Simulation summary

We ran r²SCAN on tetragonal Fe3 Ir12 Rh1 (No. 123) and found that its computed band gap with SOC is 0.00 eV.

When orthorhombic As3 Hf2 Ni3 (No. 62) is calculated with r²SCAN, the computed band gap with SOC is 0.00 eV.

When cubic Hf1 Mn1 Rh1 Ru1 (No. 216) is calculated with r²SCAN, the computed band gap with SOC is 0.00 eV.

We ran r²SCAN on tetragonal Ir2 Pt1 Ti1 (No. 123) and found that its computed band gap with SOC is 0.00 eV.